First-principles data

crystal; space group; system; theory; spacing of the Ni-Ni neighbours stretched most by the load at 0% strain in tension [Å]; spacing of the Ni-Ni neighbours stretched most by the load at 1% strain in tension [Å]; spacing of the Ni-Ni neighbours stretched most by the load at 2.5% strain in tension [Å]; spacing of the Ni-Ni neighbours stretched most by the load at 5% strain in tension [Å]; spacing of the Ni-Ni neighbours stretched most by the load at 7.5% strain in tension [Å]; spacing of the Ni-Ni neighbours stretched most by the load at 10% strain in tension [Å]
Ni₃Al; No. 221; L12 structure, in tension along [111], other stresses relaxed; DFT (PBEsol); 2.490; 2.505; 2.528; 2.567; 2.607; 2.647